Calculated properties

## clean RuAl(110) surface, ordered monolayer of the phosphonic acid C4H11O3P (R-PO(OH)2 → RPO3* + H2, R = butyl), areal density 3.99 nm⁻², 1-molecule supercell
rev-vdW-DF2 results
remark: r2SCAN+rVV10's magnetism here may be an artefact
number of gauche bonds in the tails: 0 per cell
mean number of bonds to the surface: 4 per molecule
mean bond length from the molecule's O to the surface's Al: 1.91 Å
mean bond length from the molecule's O to the surface's Ru: 2.29 Å

## (111) face of bare iridium, ordered monolayer of the phosphonic acid C18H39O3P (R-PO(OH)2 → RPO3H* + ½ H2, R = octadecyl), areal density 5.24 nm⁻², 1-molecule supercell
rev-vdW-DF2 results
number of gauche bonds in the tails: 0 per cell
mean number of bonds to the surface: 2 per molecule
mean bond length from the molecule's O to the surface's Ir: 2.16 Å

## (111) face of bare rhodium, ordered monolayer of the carboxylic acid C9H18O2 (R-COOH → RCOO* + ½ H2, R = octyl), areal density 4.02 nm⁻², 1-molecule supercell
rev-vdW-DF2 results
number of gauche bonds in the tails: 0 per cell
mean number of bonds to the surface: 2 per molecule
mean bond length from the molecule's O to the surface's Rh: 2.08 Å

## (111) face of bare nickel, ordered monolayer of the carboxylic acid C5H10O2 (R-COOH → RCOO* + ½ H2, R = butyl), areal density 4.81 nm⁻², 1-molecule supercell
rev-vdW-DF2 results
number of gauche bonds in the tails: 0 per cell
mean number of bonds to the surface: 2 per molecule
mean bond length from the molecule's O to the surface's Ni: 1.94 Å

## (111) face of bare gold, ordered monolayer of the phosphonic acid C18H39O3P (R-PO(OH)2 → RPO3* + H2, R = octadecyl), areal density 3.43 nm⁻², 1-molecule supercell
rev-vdW-DF2 results
remark: without the herringbone reconstruction
number of gauche bonds in the tails: 0 per cell
mean number of bonds to the surface: 3 per molecule
mean bond length from the molecule's O to the surface's Au: 2.17 Å

## bare AlN(10-10), ordered monolayer of the thiol C11H24S (R-SH → RS* + H*, R = undecyl, H* on a surface anion), 4.32 molecules per nm², 2 per cell
rev-vdW-DF2 results
number of gauche bonds in the tails: 0 per cell
mean number of bonds to the surface: 1.5 per molecule
mean bond length from the molecule's S to the surface's Al: 2.40 Å

## bare rutile TiO2(110), ordered monolayer of the carboxylic acid C12H24O3 (R-COOH → RCOO* + H*, R = 11-hydroxyundecyl, H* on a surface anion), 3.49 molecules per nm², 2 per cell
rev-vdW-DF2 results
remark: sensitive to the slab's thickness
number of gauche bonds in the tails: 0 per cell
mean number of bonds to the surface: 1.5 per molecule
mean bond length from the molecule's O to the surface's Ti: 2.06 Å

## (111) face of bare silver, ordered monolayer of the phosphonic acid C11H25O3P (R-PO(OH)2 → RPO3H* + ½ H2, R = undecyl), areal density 3.47 nm⁻², 1-molecule supercell
rev-vdW-DF2 results
number of gauche bonds in the tails: 0 per cell
mean number of bonds to the surface: 3 per molecule
mean bond length from the molecule's O to the surface's Ag: 2.40 Å

## bare Pt(111), ordered monolayer of the thiol C10H5F17S (R-SH → RS* + ½ H2, R = 1H,1H,2H,2H-perfluorodecyl), 3 molecules per nm², 1 per cell
rev-vdW-DF2 results
number of gauche bonds in the tails: 0 per cell
mean number of bonds to the surface: 2 per molecule
mean bond length from the molecule's S to the surface's Pt: 2.31 Å

## bare α-Al2O3(1-102), ordered monolayer of the alcohol C4H10O (R-OH → RO* + H*, R = butyl, H* on a surface anion), 2.74 molecules per nm², 2 per cell
rev-vdW-DF2 results
remark: protons moved, so the layer isn't quite the equation's product
number of gauche bonds in the tails: 0 per cell
mean number of bonds to the surface: 1 per molecule
mean bond length from the molecule's O to the surface's Al: 1.87 Å

## bare monoclinic ZrO2(-111), ordered monolayer of the amine C10H6F17N (R-NH2 → RNH2*, R = 1H,1H,2H,2H-perfluorodecyl), 2.25 molecules per nm², 1 per cell
rev-vdW-DF2 results
number of gauche bonds in the tails: 0 per cell
mean number of bonds to the surface: 1 per molecule
bond length from the molecule's N to the surface's Zr: 2.41 Å

## clean TiC(100) surface, ordered monolayer of the amine C12H27N (R-NH2 → RNH2*, R = dodecyl), areal density 5.36 nm⁻², 1-molecule supercell
rev-vdW-DF2 results
number of gauche bonds in the tails: 0 per cell
mean number of bonds to the surface: 1 per molecule
bond length from the molecule's N to the surface's Ti: 2.35 Å

## hydroxylated rutile SnO2(110), with 4.7 terminal OH and 4.7 bridging OH per nm², ordered monolayer of the aminosilane C22H49NSi (O-H* + R-SiMe2(NMe2) → O-SiMe2R* + HNMe2, R = octadecyl), areal density 3.11 nm⁻², 2-molecule supercell
rev-vdW-DF2 results
remark: sensitive to the slab's thickness
number of gauche bonds in the tails: 1 per cell
mean number of bonds to the surface: 1 per molecule
mean bond length from the molecule's Si to the surface's O: 1.72 Å

## bare Mo2N(001) in its β phase, ordered monolayer of the carboxylic acid C5H10O2 (R-COOH → RCOO* + ½ H2, R = butyl), areal density 5.54 nm⁻², 1-molecule supercell
rev-vdW-DF2 results
remark: r2SCAN+rVV10's magnetism here may be an artefact
number of gauche bonds in the tails: 0 per cell
mean number of bonds to the surface: 2 per molecule
mean bond length from the molecule's O to the surface's Mo: 2.10 Å

## (111) face of bare aluminum, ordered monolayer of the phosphonic acid C10H6F17O3P (R-PO(OH)2 → RPO3* + H2, R = 1H,1H,2H,2H-perfluorodecyl), areal density 2.9 nm⁻², 1-molecule supercell
rev-vdW-DF2 results
number of gauche bonds in the tails: 0 per cell
mean number of bonds to the surface: 3 per molecule
mean bond length from the molecule's O to the surface's Al: 1.86 Å

## (0001) face of bare ruthenium, ordered monolayer of the carboxylic acid C12H22O2 (R-COOH → RCOO* + ½ H2, R = undec-10-enyl), areal density 5.29 nm⁻², 1-molecule supercell
rev-vdW-DF2 results
number of gauche bonds in the tails: 0 per cell
mean number of bonds to the surface: 2 per molecule
mean bond length from the molecule's O to the surface's Ru: 2.10 Å

## (110) face of bare copper, ordered monolayer of the carboxylic acid C5H10O2 (R-COOH → RCOO* + ½ H2, R = butyl), areal density 4.46 nm⁻², 2-molecule supercell
rev-vdW-DF2 results
number of gauche bonds in the tails: 0 per cell
mean number of bonds to the surface: 2 per molecule
mean bond length from the molecule's O to the surface's Cu: 1.94 Å

## Ta-terminated (0001) face of θ-TaN, ordered monolayer of the amine C8H19N (R-NH2 → RNH2*, R = octyl), areal density 4.48 nm⁻², 1-molecule supercell
rev-vdW-DF2 results
number of gauche bonds in the tails: 0 per cell
mean number of bonds to the surface: 1 per molecule
bond length from the molecule's N to the surface's Ta: 2.33 Å